Computed values

| Formula | Space group | Case | Method | Remark | Result |
|---|---|---|---|---|---|
| Cu5In | P-62m | (10-10) surface, 15.9 Å film | HISS | - | density of states within about 0.2 eV of the Fermi level 0.232 states/eV per atom |
| tetragonal Fe<sub>4</sub>Pt<sub>5</sub>Ni | P4/mmm | - | HSE | doubtful: the cells may be in different spin or electronic states, so their differences needn't come from the stated change | net magnetic moment 1.6 μB per atom |